First-principles data

| formula | space group | system | theory | density of states within about 0.4 eV of the Fermi energy [states/eV per atom] |
|---|---|---|---|---|
| Ba2MgAu4Si3 | No. 115 | - | HSE | 0.336 |
| TiNbSi2As2 | P4mm | neutral Nb-on-Ti antisite, 24-atom cell | TM | 0.285 |
| Ir7Al | No. 225 | Sn_{Al}, 1 in 4 | GGA-PBEsol | 0.830 |
| Sc7CBr12 | No. 146 | I_{Br} (site 3 of 4), 1 in 24 | GGA-PBEsol | 0.406 |
| Pt5SSe4Te5 | No. 156 | V_{Te}^{0} (site 4 of 5), 45-atom cell | HISS | 0.226 |
| Ta3Pd | Pm-3n | neutral Pd vacancy, 32-atom cell | r2SCAN+SOC | 0.907 |
| CaHf2Ir2 | No. 139 | Zr_{Hf}, 1 in 10 | r²SCAN | 0.585 |
| Y2HfP3 | No. 139 | V_{Hf}^{0}, 30-atom cell | HSE12s | 0.122 |